Simulation summary

With DFT-r2SCAN, we obtain for La2Y2As3S (Cmmm) an energy of formation of -1.9 eV/atom.

With DFT-r2SCAN, we obtain for NdZnAsO(102) surface (P4/nmm) (remark: 4f levels left out) an ionization energy of 3.9 eV.